{"compound": "La4In3", "space_group": "R-3", "method": "r2SCAN meta-GGA", "remark": "without LO-TO splitting", "highest-frequency Γ mode without LO–TO splitting [cm⁻¹]": 126}
{"compound": "orthorhombic As₂Ca₂Ge", "space_group": "Cmc2₁", "system": "with the lattice vectors of Ca₂GeP₂", "method": "rSCAN", "theoretical E_gap [eV]": 0.3}
{"compound": "rhombohedral tantalum indium selenide (Ta₃In₂Se₆)", "space_group": "R32", "method": "HSE06 hybrid DFT", "theoretical E_gap [eV]": 0.0}
{"compound": "orthorhombic Ag₆Al₆MoTi₂W", "space_group": "Fmmm", "system": "-2.4% uniaxial deformation along [010]", "method": "PET-OMAD-S (machine-learned potential)", "atomic volume [Å³/atom]": 16}